Simulation summary

| Formula | System | Functional | Remark | Result |
|---|---|---|---|---|
| N₂H₄ on NH/Ru(0001) at a precoverage of 5.9 NH/nm² | slab cell with a surface area of 1.02 nm² | rev-vdW-DF2 | - | shortest N-Ru distance (adsorbate N, surface Ru) 2.20 Å; N–H bond distance in the adsorbate 1.03 Å; N–N bond distance in the adsorbate 1.47 Å |
| pyridine adsorbed on bare RuO2(110) | non-dissociative adsorption, θ = 0.85 nm⁻² | r2SCAN+rVV10 | the slab's magnetism is unchecked; the slab's magnetism is probably much exaggerated | shortest adsorbate–surface N–Ru distance 2.14 Å; largest C-N bond length change upon adsorption 0.010 Å |
| NH₂ on unpassivated RuAl(110) | non-dissociative adsorption, θ = 1.00 nm⁻² | r2SCAN+rVV10 | - | shortest adsorbate–surface N–Ru distance 2.09 Å; largest N-H bond length change upon adsorption -0.011 Å |